Calculated properties

DFT-r2SCAN run on Ti2CoNi in P4/mmm finished: maximum on-site magnetic moment = 1.48 μB, saturation magnetic polarisation Js = 0.00 T, spin polarization ratio at the Fermi energy (absolute value) = 0.00 %, E(lowest non-FM order) − E(FM) = -22 meV per magnetic atom